Simulation summary

r²SCAN run on monoclinic Ag₃ScGeO₅ (space group Cm, no. 8), spin-unpolarized finished: theoretical density = 6.56 g/cm3, cohesive energy = 4.64 eV atom⁻¹
r²SCAN run on rhombohedral AlRuO₃ (space group R32, no. 155) finished: theoretical energy band gap = 0.3 eV